[hybrid DFT (HSE06)] CSn4 (space group I4_1/amd, No. 141): calculated VBM–CBM gap = 0.00 eV
[hybrid DFT (HSE06)] ordered Sn0.5Si0.5O2 (space group P312, No. 149), P312 chemical order, 88% hetero-pairs: ΔEf = -2.15 eV atom⁻¹
[optPBE-vdW] Zr3RhFe2Al3 (space group P-62m, No. 189): cell volume per atom = 16.4 Å^3/atom
[MACE-MPA-0 (machine-learned potential)] MgLa2CoCd (space group P4/mmm, No. 123): incompressibility = 39 GPa